First-principles data

Crystal  Symmetry  Functional  Volume [Å³/atom]
WS2O  P6/mmm, No. 191  SOGGA  22